{"formula": "Cu4Sn3Bi", "sg": "Pmm2", "xc": "r²SCAN", "ΔHf [eV atom⁻¹]": 0.06}
{"formula": "Zr3W3C5", "sg": "Cm", "xc": "MACE-MPA-0 (machine-learned potential)", "ΔHf [eV atom⁻¹]": -0.50}
{"formula": "VSe2", "sg": "R3m", "case": "sheet, 1 layer", "xc": "LDA", "remark": "doubtful: it includes the strain energy of another functional's geometry", "ΔHf [eV atom⁻¹]": -0.65}
{"formula": "NbCoTe2", "sg": "P3m1", "case": "sheet, 1 layer", "xc": "r2SCAN+D3(BJ)", "ΔHf [eV atom⁻¹]": -0.35}
{"formula": "Ag3PSe4", "sg": "Pmn21", "xc": "SCAN", "remark": "doubtful: it includes the strain energy of another functional's geometry", "ΔHf [eV atom⁻¹]": -0.12}
{"formula": "NiCuTe", "sg": "F-43m", "xc": "LDA", "remark": "doubtful: it includes the strain energy of another functional's geometry", "ΔHf [eV atom⁻¹]": 0.00}
{"formula": "Sr2SnPbH12", "sg": "R-3", "xc": "MS2", "ΔHf [eV atom⁻¹]": 0.03}
{"formula": "AgLiCdSiSe4", "sg": "I-4", "xc": "HSE06", "ΔHf [eV atom⁻¹]": -0.72}
{"formula": "CaRhNiSi2", "sg": "I-4m2", "xc": "LDA", "remark": "doubtful: it includes the strain energy of another functional's geometry", "ΔHf [eV atom⁻¹]": -0.84}
{"formula": "MnFe4Ni15", "sg": "P4/mmm", "xc": "r²SCAN", "ΔHf [eV atom⁻¹]": -0.15}
{"formula": "Sr2In3Bi2", "sg": "C2/m", "xc": "r²SCAN", "ΔHf [eV atom⁻¹]": -0.51}
{"formula": "Ba2Pt3", "sg": "Cmce", "xc": "GGA-PBEsol", "ΔHf [eV atom⁻¹]": -0.77}